r2SCAN on HSE06 geometries run on wurtzite GaN (P63mc), Ni on Ga's site, charge -1, spin 1, about C1 symmetry, nucleus: Ga with 4 N at 1.90 to 1.96 Å, 3.21 Å from the atom with the most spin (remark: the isotropic part lacks core polarization; in a test radical the isotropic part was over 25% off the all-electron value) finished: isotropic ⁶⁹Ga hyperfine coupling a = -12.7 MHz, axial ⁶⁹Ga hyperfine coupling b (A∥ = a + 2b) = 0.69 MHz